Calculated properties

CaZn2O3 in I-4m2
functional: rigid-ion Morse (force field)
lowest zone-centre optic mode frequency (negative when imaginary): 102.3 cm⁻¹

Ga7P3As4 in R3m
functional: HSE06 hybrid DFT
computed band-gap energy: 1.72 eV

A15 V3Ni
functional: PET-OMAD-S (machine-learned potential)
average volume per atom: 12.2 Å3/atom

Pb4SnSe5 in R-3m, at 1.5 GPa
functional: GW (G0W0@r2SCAN)
computed minimum vertical band gap: 0.280 eV

YMn2PbSi in I4mm
functional: DFT-LDA
remark: not the ground state
electronic density of states near the Fermi level (within about 0.2 eV): 0.594 states/eV per atom
spin polarisation near the Fermi level: -5.60 %
highest spin moment of any atom: 1.875 Bohr magnetons
E_MCA (positive: easy axis, negative: easy plane): 0.338 meV/atom
E_MCA/V (easy axis positive): 3.124 MJ/m³
orbital moment m_orb of the most strongly magnetic element: 0.043 Bohr magnetons

Ce2AsCl2I in P4mm, +3% uniaxial strain along [001], other dimensions held
functional: DFT (PBEsol)
highest spin moment of any atom: 0.946 Bohr magnetons
energy relative to the unstrained structure: 7.024 meV/atom
uniaxial stress (+ tensile, − compressive): 3.001 GPa
electronic density of states near the Fermi level (within about 0.2 eV): 2.813 states/eV per atom
spin polarisation near the Fermi level: 96.49 %

Hf3Fe4In in R-3m
functional: vdW-DF2
electronic density of states near the Fermi level (within about 0.2 eV): 1.056 states/eV per atom

GaSbO4 in P2/c
functional: RS-DDH
computed band-gap energy: 3.66 eV

MgScInSiO6 in R3, on the lattice of MgAlInSiO6
functional: mBJ
electron effective mass m*: 0.55 mₑ

NiAuSn8 in C222
functional: PET-OMat-S (machine-learned potential)
Voigt–Reuss–Hill shear modulus: 15.62 GPa
Hill-averaged Young's modulus: 42.38 GPa
Poisson's ratio (Voigt–Reuss–Hill average): 0.357
longitudinal wave speed cL in a polycrystal: 2.960 km/s
vt (polycrystal): 1.396 km/s
Debye temperature ΘD from the average sound velocity: 160.0 K

Mn2In3 in P4/m
functional: DFT (PBEsol)
remark: not the ground state
elastic stiffness coefficient c13: 52.80 GPa
elastic stiffness coefficient c33: 100.2 GPa
elastic stiffness coefficient c44: 41.66 GPa
highest spin moment of any atom: 3.196 Bohr magnetons
Poisson's ratio (Voigt–Reuss–Hill average): 0.302
longitudinal wave speed cL in a polycrystal: 3.707 km/s

Hf2CoNiSi4 in Pm
functional: r2SCAN meta-GGA
electronic density of states near the Fermi level (within about 0.2 eV): 0.315 states/eV per atom

Sr2RhFeSi2 in P-4m2
functional: GAM
electronic density of states near the Fermi level (within about 0.2 eV): 0.717 states/eV per atom

C3H6N8 in P-1, at 2 GPa
functional: r2SCAN+D3(BJ)
lowest zone-centre optic mode frequency (negative when imaginary): 62.83 cm⁻¹

Ti2NbCo4Ge4 in Immm, +0.75% biaxial strain in the (010) plane
functional: r2SCAN meta-GGA
maximum first-shell bond length around titanium: 2.767 angstrom
out-of-plane strain normal to (010): -0.598 %

C9H9ClN2O2 in P-1, +1.6% biaxial strain in the (001) plane
functional: HSE06+D3(BJ)
electron effective mass m*: 2.77 mₑ